Simulation summary

We ran LAK ΔSCF on r2SCAN geometries on a Ti atom (bonded to 1 H at 1.75 Å and 6 N at 2.12 to 2.27 Å; bonded to the added H; 4.3 Å into the electrode from the electrode's outer plane) at interstitial H (3.3 Å into the electrode from the electrode's outer plane) in a stack of TiN(001)/m-ZrO2(010)/TiN(001) (+5.5 O/nm²) (remark: atoms' shifts narrowly missed their lab check; one small model of the interface; a lower structure may be missing) and found that its E_B(Ti 2p, with defect) − E_B(Ti 2p, same atom without defect) is -0.01 eV.
We ran r2SCAN ΔSCF on a Ti-on-Mo substitution in 2H-MoS2 [P6_3/mmc, hexagonal] (2H polytype, at the measured lattice, charge 0, atom: Ti with 6 S at 2.40 to 2.41 Å, part of the defect) (remark: such values missed their lab check, which had only other elements; less sure, as charge may have moved towards the hole) and found that its ΔE_B(Ti 2p) relative to Ti_Mo (q = -2) is 0.82 eV and its final-state relaxation contribution to the Ti 2p BE shift (reference: Ti on the Mo sublattice at charge -2) is -0.11 eV.
When a Ti atom (bonded to 3 N at 2.07 to 2.11 Å and 1 O at 2.15 Å; 4.1 Å from the defect's centre; in the electrode's outer plane that the polarization points away from) at F on O's site (1.4 Å outside the electrode's outer plane that the polarization points away from) in a stack of orthorhombic Hf0.5Zr0.5O2 between TiN(111) electrodes is calculated with PBEsol ΔSCF on r2SCAN geometries (remark: atoms' shifts narrowly missed their lab check; one small model of the interface; atoms move off their sites; the stack's own moments are left out), the E_B(Ti 2p, with defect) − E_B(Ti 2p, same atom without defect) is -0.20 eV, the Ti 2p chemical shift due to initial-state effects, relative to the same atom in the defect-free system is -0.24 eV and the screening part of the defect-induced Ti 2p core-level shift (same atom, with vs. without the defect) is 0.04 eV.
When a vacancy–Ti defect pair (V_In–Ti_In) in bixbyite In2O3 [Ia-3, cubic] (charge -2, on the In site with 6 O at 2.18 Å and the In site with 6 O at 2.13 to 2.23 Å, atom: Ti with 6 O at 1.82 to 2.23 Å, part of the defect) is calculated with r2SCAN ΔSCF (remark: such values missed their lab check, which had only other elements), the ΔE_B(Ti 2p) relative to Ti_In (q = +1) is -1.30 eV, the Ti 2p initial-state CLS vs. Ti_In (q = +1) is -1.43 eV and the final-state relaxation contribution to the Ti 2p BE shift (reference: Ti on the In sublattice at charge +1) is 0.13 eV.
We ran r2SCAN ΔSCF on a Ti–B defect pair (Ti_Hf–B_Si) in HfSiO4 [I4_1/amd, tetragonal] (charge -1, atom: Ti with 8 O at 2.00 to 2.65 Å, part of the defect) (remark: such values missed their lab check, which had only other elements) and found that its ΔE_B(Ti 2p) relative to Ti_Hf (q = 0) is -0.56 eV, its Ti 2p initial-state CLS vs. Ti_Hf (q = 0) is -0.66 eV and its final-state relaxation contribution to the Ti 2p BE shift (reference: Ti on the Hf sublattice at charge 0) is 0.10 eV.
We ran r2SCAN ΔSCF on a Ti atom (bonded to 6 N at 1.77 to 2.42 Å; bonded to the added N; 0.3 Å outside the electrode's outer plane) at N on O's site (2.0 Å into the amorphous Ta2O5 from the electrode's outer plane) in a stack of amorphous Ta2O5 capacitor with TiN(001) electrodes and 5.2 excess O atoms per nm² (remark: atoms' shifts narrowly missed their lab check; one small model of the interface) and found that its E_B(Ti 2p, with defect) − E_B(Ti 2p, same atom without defect) is -0.56 eV.
When an O–Ti defect pair (O_i–Ti_Zr) in monoclinic ZrO2 [P2_1/c, monoclinic] (charge 0, atom: Ti with 7 O at 1.88 to 2.35 Å, part of the defect) is calculated with PBEsol ΔSCF on r2SCAN geometries (remark: such values missed their lab check, which had only other elements), the ΔE_B(Ti 2p) relative to Ti_Zr (q = 0) is 0.01 eV.